DFT results

At the HSE06 level, V4SiSnC2 (space group P-6m2) shows a calculated band gap of 0.0 eV.
At the B3LYP+SOC level, MgCd4Se5 (space group R3m) shows a calculated band gap of 1.7 eV.
According to r2SCANh, Ag₂AlGaSSe₃ (space group P1) has a calculated band gap of 2.1 eV.
At the r2SCAN+rVV10 level, AuGaZr (space group F4̄3m) ([001] axis strained uniaxially by +0.75%) shows a calculated band gap of 0.8 eV.